Calculated properties

* Sb3GaN4 (P3m1, #156): LAK (remark: doubtful: it includes the strain energy of another functional's geometry) formation energy from the elements 0.5 eV/atom
* Al6PAs2Sb3 (P3m1, #156): HSE06 calculated smallest valence-to-conduction band gap at the same k-point 0.985 eV
* ZnSr4 (I4/mmm, #139): PET-OMAD-S (machine-learned potential) mean atomic volume 42 Å³/atom
* V2ScN3 (Immm, #71), with the lattice vectors of ScTi2N3: rSCAN calculated band-gap energy 0.0 eV
* BiCaO3 (R3, #146), under an applied pressure of 10 GPa: r2SCAN+D3(BJ)-ATM calculated band-gap energy 2.6 eV
* AlTi2 (P-62m, #189): PBEsol resistivity ρ at 300 K 58 micro-ohm cm
* Al6PAs5 (P-4m2, #115), under an applied pressure of 2 GPa: r2SCAN min. optical phonon freq. at Γ (imag. as negative) 69.15 cm⁻¹, directionally averaged lattice thermal conductivity κL at 300 K 60.32 W m⁻¹ K⁻¹, phonon thermal conductivity perpendicular to the c-axis at 300 K 67.92 W m⁻¹ K⁻¹, lattice thermal conductivity parallel to c (300 K) 45.13 W m⁻¹ K⁻¹, average κL at 300 K (isotopically pure) 60.32 W m⁻¹ K⁻¹
* Mg4IrCu (I422), at 5 GPa: HISS mean atomic volume 17 Å³/atom